Simulation summary

According to PBEsol, Ta2SnCaO7 (Imma) has a formation enthalpy of -2.7 eV per atom.

At the PBEsol level, BAl3P4 (Cc) shows a formation enthalpy of -0.4 eV per atom.

Experiment gives SiO2 (P41212) a formation enthalpy of -909.5 kJ/mol (α-cristobalite, 298 K). At the revPBE level, alpha-cristobalite SiO2 (P41212) (remark: doubtful: it includes the strain energy of another functional's geometry) shows a formation enthalpy of -2.4 eV per atom.

At the PBE level, NiCo3Fe2O8 (R-3m) (remark: doubtful) shows a formation enthalpy of -1.1 eV per atom.

According to r2SCAN, TiGeO4 (Cmmm) (remark: doubtful: it includes the strain energy of another functional's geometry) has a formation enthalpy of -2.6 eV per atom.

In the lab, TiN (Fm-3m) shows a formation enthalpy of -336.2 kJ/mol (B1, 298 K). At the PBE level, rock-salt TiN (Fm-3m) (remark: doubtful: it includes the strain energy of another functional's geometry) shows a formation enthalpy of -1.7 eV per atom.

Experiment gives Al3Co (phase not stated) a formation enthalpy of -36.4 kcal/mol (298 K). According to PBEsol, Al3Co (R-3m) has a formation enthalpy of -0.2 eV per atom.

At the PBE level, Zn6CdMgO8 (Cm) (remark: doubtful: it includes the strain energy of another functional's geometry) shows a formation enthalpy of -1.5 eV per atom.

According to PET-OMAD-S (machine-learned potential), Mg6AsP2Br3 (R32) has a formation enthalpy of -0.8 eV per atom.

Experiment gives Nb2O5 (phase not stated) a formation enthalpy of -2.868 eV/atom (298 K). According to LDA, Nb2O5 (Pbam) (remark: doubtful: it includes the strain energy of another functional's geometry) has a formation enthalpy of -2.9 eV per atom.

According to PBE, Mo2W3Si10 (Fmmm) has a formation enthalpy of -0.4 eV per atom.

At the PBEsol level, Zn3STe2 (I-4m2) (remark: doubtful: it includes the strain energy of another functional's geometry) shows a formation enthalpy of -0.5 eV per atom.